Formula	Symmetry	System	Functional	Remark	Substitution energy [eV]
trigonal PtNiCuAl3	No. 156	Cd atom occupying a Cu lattice site (CdCu), 1-in-6 replacement	PBEsol	-	1.6
cubic Ti6Al2O	No. 225	Mo atom occupying a Ti lattice site (MoTi), 1-in-24 replacement	r2SCAN+SOC	doubtful: it includes the strain energy of another functional's geometry	0.7